Computed values

C11H10BrNO2 (P21)
functional: r2SCAN+rVV10
2p orbital population per C atom (occupied states): 2.7
barycentre of the filled part of the C 2p band referenced to the valence band edge Ev: -4.52 eV
1s orbital population per H atom (occupied states): 0.7
barycentre of the filled part of the H 1s band referenced to the valence band edge Ev: -4.97 eV
2p orbital population per O atom (occupied states): 4.6
barycentre of the filled part of the O 2p band referenced to the valence band edge Ev: -2.94 eV

PtNi₃Y₂As₄ (P4̄m2, No. 115)
functional: r2SCAN meta-GGA
4s orbital population per As atom (occupied states): 1.6
EF-referenced center of mass of the occupied As 4s partial DOS: -12.22 eV
4p orbital population per As atom (occupied states): 3.7
EF-referenced center of mass of the occupied As 4p partial DOS: -4.74 eV

Bi₂Sn₄Sb (R3̄m, No. 166)
functional: r2SCAN+rVV10
5s orbital population per Sn atom (occupied states): 1.6
EF-referenced center of mass of the occupied Sn 5s partial DOS: -6.75 eV
5p orbital population per Sn atom (occupied states): 2.3
EF-referenced center of mass of the occupied Sn 5p partial DOS: -3.09 eV
6s orbital population per Bi atom (occupied states): 1.8
EF-referenced center of mass of the occupied Bi 6s partial DOS: -10.85 eV

Mn2Co2Ni2InAl (P-4m2)
functional: r2SCAN meta-GGA
3d orbital population per Mn atom (occupied states): 5.7
EF-referenced center of mass of the occupied Mn 3d partial DOS: -2.47 eV
3d orbital population per Co atom (occupied states): 7.9
EF-referenced center of mass of the occupied Co 3d partial DOS: -1.88 eV
3d orbital population per Ni atom (occupied states): 8.9
EF-referenced center of mass of the occupied Ni 3d partial DOS: -2.17 eV